Compound & Case & Theory & Shortest non-bonded adsorbate H to surface H distance [angstrom] & Largest change in C-O bond length on adsorption [angstrom] & Largest change in O-H bond length on adsorption [angstrom] & Largest change in C-H bond length on adsorption [angstrom] \\
\hline
acetic acid adsorbed on Ge(111), with one H on each top Ge atom & coverage 0.80 per nm², intact & r2SCAN+rVV10 & 1.84 & -0.006 & 0.006 & 0.001 \\